A (100)-oriented surface of K₂NaCdF₆ [I4/m, #87] (6.0-Å-thick slab) was studied in DFT-HSE06, where its work function equals 8.65 eV.

Within vdW-DF2, a (010)-oriented surface of La₂PdCu [Amm2, #38] (3.9-Å-thick slab) is found to have a work function of 3.05 eV.

Within rVV10, a 2D form of ScCl [R-3m, #166] (1-layer slab) is found to have a work function of 4.70 eV.

Within DFT-HSE06, a (100)-oriented surface of BaPt₂Zn₄ [P4₂/mnm, #136] (3.9-Å-thick slab) is found to have a work function of 4.03 eV.

A (100)-oriented surface of ScFeSi [P4/nmm, #129] (9.7-Å-thick slab) was studied in HSE12s (remark: doubtful), where its work function equals 3.89 eV.

The (10-10) surface of FeGa2Al6 [P-62m] (18.2 Å film) was studied in DFT-r2SCAN, where its work function equals 4.24 eV.

Within DFT-r2SCAN, a (100)-oriented surface of CaRuRhAs₂ [I-4m2, #119] (4.1-Å-thick slab) is found to have a work function of 4.58 eV.

Within DFT-r2SCAN, a (100)-oriented surface of BaSrBiF₂ [I4mm, #107] (6.2-Å-thick slab) is found to have a work function of 2.77 eV.

A (100)-oriented surface of ScNi₂Ge₂ [I4/mmm, #139] (5.8-Å-thick slab) was studied in DFT-PBEsol, where its work function equals 4.36 eV.

A (10-10)-oriented surface of TaNbN₂ [P-62m, #189] (5.9-Å-thick slab) was studied in DFT-HSE06, where its work function equals 4.39 eV.

Within DFT-HSE06, a (101)-oriented film of Ag₆Al (roughly 9 Å in thickness, a {771} face of the cubic parent, outermost silver substituted with gold) is found to have a work function of 4.26 eV.

Within DFT-PBEsol, a (110)-oriented surface of MnCoO₄ [Imma, #74] (6.0-Å-thick slab) (remark: doubtful) is found to have a work function of 5.97 eV.

Within r²SCAN+D3(BJ)-ATM, a (11-20)-oriented surface of AgCu₃ [R-3m, #166] (6.6-Å-thick slab) is found to have a work function of 4.26 eV.

The (010) surface of Y2Fe2CSn2 [C2/m] (8.1 Å film) was studied in DFT-PBEsol, where its work function equals 4.21 eV.

The (110) surface of Ba4CaZn [P4/mmm] (8.7 Å film) was studied in DFT-HSE06, where its work function equals 2.37 eV.

A (100)-oriented surface of Rh₂Si [Pnma, #62] (8.0-Å-thick slab) was studied in DFT-HSE06, where its work function equals 4.38 eV.